With DFT-PBEsol, we obtain for ordered Mo0.5W0.5O3 (P3, trigonal) (superlattice with 1/1 periodicity) a mean atomic volume of 12.0 Å³ per atom.
Experimentally, SnO2 (P42/mnm) has an electron mass of 0.3 m_e (density-of-states). With DFT-PBEsol, we obtain for tetragonal rutile tin dioxide a CBM effective mass of 0.18 m_0.
With DFT-HSE06, we obtain for GaInAg2O4 (P2/m, monoclinic) (superlattice with 1/1 periodicity) a calculated VBM–CBM gap of 1.70 eV.
Calculations on CoHfB3 (Cmcm, orthorhombic) with HISS yield an electronic DOS in a window of about ±0.4 eV centered on the Fermi energy of 0.122 states/eV per atom.
With optPBE-vdW, we obtain for ordered GaSe0.5S0.5 (P63mc, hexagonal) a CBM effective mass of 0.17 m_0.
With PET-MAD-S 1.6 (machine-learned potential), we obtain for In3Pt2 (P-3m1, trigonal) a mean atomic volume of 20.1 Å³ per atom.
With DFT (LDA), we obtain for Al4In2YGd (P4/mmm, tetragonal) (superlattice with 1/1 periodicity) a magnetic moment of 0.86 μB/atom.
With HSEsol, we obtain for Fe4CoIr7 (Cmmm) (remark: not the ground state) an electronic DOS in a window of about ±0.4 eV centered on the Fermi energy of 0.594 states/eV per atom, a near-EF spin polarization of -4.89 % and a highest spin moment of any atom of 3.377 μ_B.